Simulation summary

r²SCAN predicts that WMo4Si3 (I4/mcm, #140) has a lattice parameter a of 9.630 angstrom, a length of lattice vector c of 4.937 angstrom, a crystallographic density Dx of 9.458 g/cc and a mean nearest-neighbour (NN) spacing of 2.510 angstrom.